Sr7LaIr4Ta4O24 (space group R3); r2SCAN; volume per atom: 12.7 Å3/atom
CuAlSiTe4 (space group I-4); HSE06; calculated band-gap energy: 1.10 eV